Computed values

Calculations on the magnesium zinc oxide MgZn<sub>5</sub>O<sub>6</sub> in Cm (under biaxial strain of -0.75% in the (001) plane) with rigid-ion Morse (force field) yield an energy relative to the unstrained cell of 0.697 meV/atom and a mean in-plane stress, positive in tension of -1.276 GPa.

Calculations on O<sub>6</sub>Si<sub>2</sub>Zr in C222 (under biaxial strain of +1.2% in the (001) plane) with DFT-PBE (remark: doubtful) yield a hole mass (harmonic mean over directions) of 2.004 m_e.

Calculations on the hafnium zirconium oxide HfZrO<sub>4</sub> in P-4m2 with optB86b-vdW yield a calculated smallest direct gap of 4.348 eV.

With DFT-r2SCAN, we obtain for LaO<sub>2</sub>SeTi in P4/mmm a formation energy of -2.57 eV/atom.

With PBE+U, we obtain for the cesium copper chromium oxide Cs<sub>2</sub>CuCrO<sub>4</sub> in Cmc2<sub>1</sub> a net magnetic moment of 0.12 μB/atom.

With DFT-PBE, we obtain for Al<sub>2</sub>As<sub>3</sub>In<sub>4</sub>P<sub>3</sub> in Pmm2 a formation energy of -0.31 eV/atom.

Calculations on the scandium yttrium nitride ScYN<sub>2</sub> in C2/m with LAK yield a calculated smallest direct gap of 1.144 eV.

Calculations on the scandium indium nitride ScInN<sub>2</sub> in R-3m with DFT-PBEsol yield a lowest optical phonon at the zone centre (negative if imaginary) of 133.2 cm⁻¹, a mean electronic relative permittivity of 9.093, a long-wavelength refractive index (mean over directions) of 3.015 and a birefringence (extraordinary less ordinary index) of -0.088.

Calculations on EuGeN<sub>2</sub> in P3m1 (biaxially strained by +2% in the (0001) plane, cell otherwise fixed) with DFT-PBEsol yield a density of states within about 0.2 eV of the Fermi level of 0.941 states/eV per atom, a mean Fermi velocity of 0.917 10⁵ m/s, a spin polarisation near the Fermi level of 87.95 %, a largest spin moment on one atom of 6.370 μB, an energy relative to the unstrained cell of 6.264 meV/atom and a mean in-plane stress, positive in tension of 3.243 GPa.

With HSE06@PBE, we obtain for the cadmium tin oxide CdSnO<sub>2</sub> in P4mm (at p = 3 GPa) a calculated smallest direct gap of 1.652 eV.

With MACE-MPA-0+D3(BJ) (machine-learned potential), we obtain for ilmenite CdSnO3 in R-3 an energy relative to the C2/m structure of -100.2 meV/atom.

Calculations on InGaPSb in Pmm2 (+2% biaxial strain in the (001) plane) with DFT (LDA) yield a calculated band gap of 0.00 eV.